Simulation summary

Crystal	Space group	System	Functional	Remark	Result
Ti5Mg	P-6m2	(11-20) surface plane, 7.3 Å thick layer	HISS	doubtful: it includes the strain energy of another functional's geometry	surface energy 1.82 J/m²
In2Ag2S3Te	C2	As_S (site 2 of 2), substituted fraction x = 1/12	DFT (r2SCAN)	-	net spin moment of the cell 1 μB; largest spin moment on one atom 0.303 μB
Al12Nb5Ti6Ta	I4mm	-	hybrid DFT (HSE06)	doubtful: it includes the strain energy of another functional's geometry	formation energy -0.41 eV per atom
LaSbO4	I4_1/a	(001) surface plane, 8.7 Å thick layer	hybrid DFT (HSE06)	-	electron affinity 3.62 eV
CdS	R3m	(11-20) surface plane, 8.2 Å thick layer	DFT (r2SCAN)	-	surface energy 0.43 J/m²
Al2GaInN4	I-42m	Sn_Al, substituted fraction x = 1/8	MACE-MPA-0 (machine-learned potential)	-	substitution energy 3.15 eV
SrPtIn	P213	(001) surface, 7.0 Å film	DFT (LDA)	-	density of states within about 0.2 eV of the Fermi level 0.434 states/eV per atom
Y6In2C	Fm-3m	N substituting for C, 1 in 4	r2SCAN+SOC	doubtful: it includes the strain energy of another functional's geometry	substitution energy -1.91 eV